Calculated properties

DFT (PBEsol) run on Cr1 Fe4 V1 (No. 216) (remark: doubtful) finished: density of states within about 0.2 eV of the Fermi energy = 1.145 states/eV per atom, spin polarization near the Fermi level = 29.63 %, G_Hill = 136.4 GPa, isotropic Young's modulus in the Voigt–Reuss–Hill (VRH) scheme = 333.8 GPa, elastic modulus C11 = 358.5 GPa, elastic modulus C12 = 122.5 GPa
hybrid DFT (HSE06) run on Ag4 Ba2 In1 Si3 (No. 115) finished: density of states within about 0.2 eV of the Fermi energy = 0.414 states/eV per atom
DFT (r2SCAN) run on Cr3 Sb2 V3 (No. 155) (remark: doubtful: a missing or small moment may come from starting with too little spin, or none) finished: density of states within about 0.2 eV of the Fermi energy = 0.773 states/eV per atom
hybrid DFT (HSE06) run on Li7 Sn1 (No. 2), in the Li7Al lattice finished: density of states within about 0.2 eV of the Fermi energy = 0.254 states/eV per atom
optB88-vdW run on WCu5 (P-62m) finished: density of states within about 0.2 eV of the Fermi energy = 0.417 states/eV per atom
rev-vdW-DF2 run on δ′-NbN (P63/mmc), +3% uniaxial strain along [11-20] finished: density of states within about 0.2 eV of the Fermi energy = 0.213 states/eV per atom, mean Fermi speed = 4.504 10⁵ m/s
DFT (PBEsol) run on tetragonal Cr2B, uniaxial [001] strain of +1% finished: density of states within about 0.2 eV of the Fermi energy = 0.857 states/eV per atom, ΔE vs. the undeformed cell = 1.099 meV per atom, uniaxial stress (tension positive) = 4.077 GPa
HISS run on Ga4 Hf1 Ti2 (No. 71), pressure: 16 GPa finished: density of states within about 0.2 eV of the Fermi energy = 0.295 states/eV per atom
DFT (r2SCAN) run on Co2 Ge3 Hf3 V1 (No. 38) finished: density of states within about 0.2 eV of the Fermi energy = 0.734 states/eV per atom, G_Hill = 83.13 GPa, isotropic Young's modulus in the Voigt–Reuss–Hill (VRH) scheme = 215.3 GPa, Hill-averaged Poisson ratio = 0.295, aggregate compressional wave velocity VP = 5.090 km/s, transverse acoustic velocity vT in polycrystalline form = 2.745 km/s
DFT (PBEsol) run on Rh4 Y3 Zr1 (No. 123), biaxial ε∥ = +1%, (001) plane (remark: doubtful: the k-mesh, or the interpolation on it, may be too coarse) finished: density of states within about 0.2 eV of the Fermi energy = 0.574 states/eV per atom
DFT (PBEsol) run on Hf3 Mn2 Si4 (No. 12), biaxial ε∥ = +2.25%, (001) plane finished: density of states within about 0.2 eV of the Fermi energy = 0.577 states/eV per atom, ΔE vs. the undeformed cell = 15.89 meV per atom, mean in-plane stress σ∥ (positive = tensile) = 7.320 GPa
mBEEF run on Cu1 Nb2 (No. 194), pressure: 5 GPa finished: density of states within about 0.2 eV of the Fermi energy = 0.838 states/eV per atom
N12 run on Co3 Ni2 Pt1 (No. 156) finished: density of states within about 0.2 eV of the Fermi energy = 1.140 states/eV per atom, spin polarization near the Fermi level = -72.39 %, largest atomic spin magnetic moment = 1.691 Bohr magnetons
DFT-LDA run on C5 Nb1 Si3 Ta1 (No. 156) finished: density of states within about 0.2 eV of the Fermi energy = 0.384 states/eV per atom
OFR2 run on ordered Ba0.5Ca0.5N2 (No. 5), shear strain of +1.5% between the [001] and [010] directions finished: density of states within about 0.2 eV of the Fermi energy = 0.459 states/eV per atom
MS0 run on In1 S1 Sc2 (No. 166), uniaxial [1-100] strain of +3% finished: density of states within about 0.2 eV of the Fermi energy = 0.465 states/eV per atom, mean Fermi speed = 4.143 10⁵ m/s
DFT (r2SCAN) run on GaB3P2Sb2 (Amm2) finished: density of states within about 0.2 eV of the Fermi energy = 0.114 states/eV per atom
WC run on Mo1 Pt1 (No. 51), uniaxial [100] strain of +0.5% finished: density of states within about 0.2 eV of the Fermi energy = 0.745 states/eV per atom, mean Fermi speed = 3.691 10⁵ m/s
rVV10 run on Mn1 Mo1 V1 W1 (No. 131) finished: density of states within about 0.2 eV of the Fermi energy = 0.466 states/eV per atom
DFT-LDA run on Hf4Zr2FeAs2 (Amm2) finished: density of states within about 0.2 eV of the Fermi energy = 0.912 states/eV per atom
DFT (PBEsol) run on B2 TiRu finished: density of states within about 0.2 eV of the Fermi energy = 0.253 states/eV per atom, mean Fermi speed = 7.347 10⁵ m/s, G_Hill = 116.6 GPa, isotropic Young's modulus in the Voigt–Reuss–Hill (VRH) scheme = 300.1 GPa, elastic modulus C11 = 449.9 GPa, elastic modulus C12 = 126.3 GPa
DFT (r2SCAN) run on Ag5 Al4 Mg1 (No. 123) (remark: doubtful: it relaxed to a cell whose proportions differ from the given one's by over 8%) finished: density of states within about 0.2 eV of the Fermi energy = 0.223 states/eV per atom, elastic modulus C11 = 88.01 GPa, elastic modulus C12 = 76.87 GPa, elastic modulus C13 = 104.8 GPa, elastic modulus C33 = 100.7 GPa, elastic modulus C44 = 66.62 GPa
OFR2 run on Mg2 Sc2 Ti1 (No. 139) finished: density of states within about 0.2 eV of the Fermi energy = 0.769 states/eV per atom
WC run on Hg3 Pb2 S2 Te3 (No. 44), pressure: 6 GPa finished: density of states within about 0.2 eV of the Fermi energy = 0.249 states/eV per atom
DFT (PBEsol) run on Y4Sb3Se (Pmm2) finished: density of states within about 0.2 eV of the Fermi energy = 0.351 states/eV per atom
MS-B86bl run on C2 Cr2 Hf3 N3 (No. 160) finished: density of states within about 0.2 eV of the Fermi energy = 0.230 states/eV per atom, spin polarization near the Fermi level = -10.11 %, largest atomic spin magnetic moment = 2.164 Bohr magnetons
rMS-RPBEl run on Ag4 In1 Y1 (No. 65) finished: density of states within about 0.2 eV of the Fermi energy = 0.448 states/eV per atom
optB86b-vdW run on Al1 Mn3 Ta2 (No. 123), biaxial ε∥ = -2.4%, (110) plane finished: density of states within about 0.2 eV of the Fermi energy = 0.864 states/eV per atom, spin polarization near the Fermi level = -69.33 %, largest atomic spin magnetic moment = 0.828 Bohr magnetons, ΔE vs. the undeformed cell = 19.66 meV per atom, mean in-plane stress σ∥ (positive = tensile) = -10.24 GPa
r2SCAN+rVV10 run on S2 Ta1 (No. 166), uniaxial [11-20] strain of -3% finished: density of states within about 0.2 eV of the Fermi energy = 0.468 states/eV per atom, mean Fermi speed = 5.659 10⁵ m/s
DFT-LDA run on Ti5Sn (Cmmm) (remark: doubtful: the average over energy may be far from the value at the Fermi level itself, and can even change the other way) finished: density of states within about 0.2 eV of the Fermi energy = 1.264 states/eV per atom
DFT (PBEsol) run on Al2 Co1 Pt1 (No. 4), uniaxial [100] strain of +0.75% finished: density of states within about 0.2 eV of the Fermi energy = 0.655 states/eV per atom, spin polarization near the Fermi level = -18.96 %, largest atomic spin magnetic moment = 0.581 Bohr magnetons, ΔE vs. the undeformed cell = 0.447 meV per atom, uniaxial stress (tension positive) = 1.497 GPa
GFN1-xTB (tight binding) run on Ge3Si4C3 (R3m), +3% uniaxial strain along [11-20] finished: density of states within about 0.2 eV of the Fermi energy = 0.081 states/eV per atom